| compound | symmetry | system | theory | density of states within about 0.4 eV of the Fermi energy [states/eV per atom] |
|---|---|---|---|---|
| WMo2C3 (tungsten molybdenum carbide) | #189 | N_C, substituted fraction x = 1/18 | PBEsol | 0.180 |